According to r2SCAN+rVV10, one triplet O2 molecule in Nb₂O₅ (amorphous) (lowest-energy interstitial site of one cell, centre 2.68 Å from the nearest pristine host atom, shortest nonbonded contact O···O 2.68 Å, static configuration) (remark: a learned potential made the glass; the search can miss sites where the gas takes an electron or reacts) has an overall charge on the molecule by Bader partitioning of -0.04 e, a molecular spin population as a fraction of that of the isolated molecule of 0.98, a molecular bond length of 1.225 Å, a largest atomic displacement u_max (glass atoms only) of 0.16 Å and a ΔE_strain of the amorphous host of 0.05 eV.
At the r2SCAN+rVV10 level, one CO molecule in GeSe₂ (amorphous) (transition-state structure in one cell's limiting constriction, whose centre lies 2.36 Å from the nearest atom of the undistorted network, shortest contact 3.06 Å from guest O to host Se) (remark: a learned potential made the glass; one of the path's saddles is unconfirmed, so the barrier may be too low) shows an overall charge on the molecule by Bader partitioning of -0.09 e, a molecular bond length of 1.143 Å, a largest atomic displacement u_max (glass atoms only) of 1.04 Å and a ΔE_strain of the amorphous host of 0.49 eV.
At the r2SCAN+rVV10 level, one NH3 molecule in TiSi₂O₆ (amorphous) (at one cell's bottleneck, in a ring of 3 Ti, 3 Si and 6 O atoms, centred 1.84 Å from the nearest atom of the undisturbed glass, closest contact H to O 2.00 Å, at the transition state) (remark: a learned potential made the glass) shows an overall charge on the molecule by Bader partitioning of 0.12 e, an internuclear distance of the longest bond in the molecule of 1.020 Å, a largest atomic displacement u_max (glass atoms only) of 0.68 Å and a ΔE_strain of the amorphous host of 1.13 eV.
According to r2SCAN+rVV10, one HF molecule in GeS₂ (amorphous) (at one cell's lowest site, centred 3.04 Å from the nearest atom of the undisturbed glass, closest contacts H to S 2.14 Å and F to S 3.04 Å, at rest) (remark: a learned potential made the glass) has an overall charge on the molecule by Bader partitioning of -0.06 e, a molecular bond length of 0.954 Å, a largest atomic displacement u_max (glass atoms only) of 0.07 Å and a ΔE_strain of the amorphous host of 0.03 eV.
At the r2SCAN+rVV10 level, one triplet O2 molecule in Ta₂O₅ (amorphous) (at one cell's bottleneck, in a ring of 6 Ta and 6 O atoms, centred 1.22 Å from the nearest atom of the undisturbed glass, closest contact O to O 2.34 Å, at the transition state) (remark: a learned potential made the glass; bonds of the glass change; the search can miss sites where the gas takes an electron or reacts) shows an overall charge on the molecule by Bader partitioning of -0.15 e, a molecular spin population as a fraction of that of the isolated molecule of 0.91, a molecular bond length of 1.240 Å, a largest atomic displacement u_max (glass atoms only) of 1.30 Å and a ΔE_strain of the amorphous host of 1.89 eV.
According to r2SCAN+rVV10, one triplet O2 molecule in SnO₂ (amorphous) (lowest-energy interstitial site of one cell, centre 2.67 Å from the nearest pristine host atom, shortest nonbonded contact O···O 2.63 Å, static configuration) (remark: a learned potential made the glass; the search can miss sites where the gas takes an electron or reacts) has an overall charge on the molecule by Bader partitioning of -0.06 e, a molecular spin population as a fraction of that of the isolated molecule of 0.98, a molecular bond length of 1.225 Å, a largest atomic displacement u_max (glass atoms only) of 0.10 Å and a ΔE_strain of the amorphous host of 0.04 eV.
According to r2SCAN+rVV10, one NO molecule in amorphous SiBCN with 8 at.% H (Si₂₈B₂₄N₅₄C₈H₁₀ model) (at rest in the deepest energy well of a single cell, centered 3.01 Å from the closest atom of the undisturbed matrix, with a closest contact of 2.44 Å between N and H) (remark: the glass is a bond-switching model; the search can miss sites where the gas takes an electron or reacts; for the intact gas, which may also react with the glass) has an overall charge on the molecule by Bader partitioning of -0.03 e, a molecular spin population as a fraction of that of the isolated molecule of 0.95, a molecular bond length of 1.161 Å, a largest atomic displacement u_max (glass atoms only) of 0.03 Å and a ΔE_strain of the amorphous host of 0.01 eV.
According to r2SCAN+rVV10, one H2 molecule in Na₂Si₂O₅ (amorphous) (at rest in the deepest energy well of a single cell, centered 2.47 Å from the closest atom of the undisturbed matrix, with a closest contact of 2.36 Å between H and O) (remark: a learned potential made the glass; bonds of the glass change) has an overall charge on the molecule by Bader partitioning of -0.01 e, a molecular bond length of 0.753 Å, a largest atomic displacement u_max (glass atoms only) of 0.57 Å and a ΔE_strain of the amorphous host of 0.01 eV.
At the r2SCAN+rVV10 level, one HF molecule in amorphous SiOₓ with x = 1.75 (modelled as Si40O70) (at one cell's bottleneck, centred 2.72 Å from the nearest atom of the undisturbed glass, closest contact H to O 2.05 Å, at the transition state) (remark: the glass is a bond-switching model) shows an overall charge on the molecule by Bader partitioning of -0.02 e, a molecular bond length of 0.935 Å, a largest atomic displacement u_max (glass atoms only) of 0.10 Å and a ΔE_strain of the amorphous host of 0.04 eV.
At the r2SCAN+rVV10 level, one Cl2 molecule in carbon-doped oxide (SiCOH) with one CH3 per Si (amorphous Si₂₂C₂₂O₃₃H₆₆ model) (at rest in the deepest energy well of a single cell, centered 1.91 Å from the closest atom of the undisturbed matrix, with a closest contact of 2.68 Å between Cl and H) (remark: the glass is a bond-switching model; for the intact gas, which may also react with the glass) shows an overall charge on the molecule by Bader partitioning of -0.02 e, a molecular bond length of 1.993 Å, a largest atomic displacement u_max (glass atoms only) of 1.53 Å and a ΔE_strain of the amorphous host of 0.09 eV.
According to r2SCAN+rVV10, one H2 molecule in ZnSnO₃ (amorphous) (at rest in the deepest energy well of a single cell, centered 2.32 Å from the closest atom of the undisturbed matrix, with a closest contact of 2.23 Å between H and O) (remark: a learned potential made the glass; for the intact gas, which may also react with the glass) has an overall charge on the molecule by Bader partitioning of 0.00 e, a molecular bond length of 0.749 Å, a largest atomic displacement u_max (glass atoms only) of 0.17 Å and a ΔE_strain of the amorphous host of 0.07 eV.